Simulation summary

At the GGA-PBE level, TiWO5 [I4mm] (at a pressure of 6 GPa) shows a ΔV/V0 of -4.458 %. According to GGA-PBEsol, Sc5In2N7 [I4/mmm] (at a pressure of 3 GPa) has a ΔV/V0 of -1.428 %. At the GGA-PBE level, SrLi4CTe [R3m] (at a pressure of 3 GPa) shows a ΔV/V0 of -7.734 %. According to GGA-PBE, yttrium nickel borocarbide (YNi2B2C) [I4/mmm] (at a pressure of 3 GPa) has a ΔV/V0 of -1.582 %. According to GGA-PBE, RuNbN2 [P4/mmm] (at a pressure of 6 GPa) has a ΔV/V0 of -1.865 %. At the GGA-PBE level, ordered InAs0.25Sb0.75 [P-4m2] (at a pressure of 1 GPa) shows a ΔV/V0 of -2.345 %. At the rev-vdW-DF2 level, TiReS4 [P-6m2] (at 6 GPa) shows a ΔV/V0 of -9.021 %. According to GGA-PBEsol, Ta3V3GaGe [R3] (at a pressure of 20 GPa) has a ΔV/V0 of -8.349 %. At the r²SCAN level, ordered Ba1.5Sr0.5H3NSe6 [P-6] (at a pressure of 2 GPa) shows a ΔV/V0 of -6.394 %. At the GGA-PBEsol level, NbBGe2 [R3m] (at a pressure of 15 GPa) shows a ΔV/V0 of -9.219 %. At the GGA-PBEsol level, ordered Ga0.25Al0.75N [P-4m2] (at a pressure of 15 GPa) shows a ΔV/V0 of -6.399 %. According to PBE+D3(BJ), NbMoSe2Te2 [P-6m2] (at a pressure of 4.5 GPa) has a ΔV/V0 of -7.607 %.